With r²SCAN+U, we obtain for orthorhombic NiFeO2(OH)2 [Fdd2, No. 43] a formation enthalpy of -1.23 eV/atom.